We ran PBE on Zr4HfS10 [#87] and found that its DOS near E_F (about ±0.4 eV) is 0.219 states/eV per atom.
We ran SevenNet-0 (machine-learned potential) on Cu2NiPt [#8] and found that its average volume per atom is 12.7 A^3/atom.
We ran SevenNet-0 (machine-learned potential) on Cu2Co3Ni3 [P4mm] and found that its lowest zone-center optical phonon frequency (negative if imaginary) is 109.0 1/cm.
We ran optB88-vdW on AuInS [#28] (remark: doubtful: it includes the strain energy of another functional's geometry) and found that its ΔH_f is -0.15 eV atom⁻¹.
We ran WC on NbVNa2O6 [#225] (remark: doubtful: it includes the strain energy of another functional's geometry) and found that its ΔH_f is -2.35 eV atom⁻¹.
When orthorhombic SiSe2 [#72] ((100) biaxial strain, ε_∥ = +1%, ε_⊥ = 0) is calculated with r²SCAN+D3(BJ), the calculated band gap is 2.09 eV. Measurements on unstrained SiSe2 (phase not stated) find a band gap of 2.4 eV.
We ran PET-OMat-S (machine-learned potential) on Os2Sc [#194] (uniaxial strain ε = +1.5% along [1-100]) and found that its average volume per atom is 16.9 A^3/atom.
We ran PBEsol on TiSiO4 [#65] (remark: doubtful) and found that its static relative permittivity is 103.2. Experiment gives Ti0.5Si0.5O2 (alloy) a static permittivity of 23 (sol-gel film calcined at 600 C, 0.5 kHz to 13 MHz, approximate).
We ran PBE on Nb2TaC3 [#71] and found that its calculated density is 9.916 g/cm³, its mean distance to the closest neighbouring atom is 2.233 Å, its unit cell dimension a is 3.166 Å, its b is 4.482 Å, its length of lattice vector c is 9.508 Å and its average distance from the C site to its 6 nearest neighbors is 2.240 Å.
When YAlO3 [R-3c] is calculated with SCAN, the calculated E_g^dir is 5.807 eV.
We ran PBE on SiZrSnS6 [#156] and found that its DOS near E_F (about ±0.2 eV) is 0.328 states/eV per atom.
When ZnMg5S6 [#65] is calculated with PBE, the bulk elastic modulus is 76 GPa.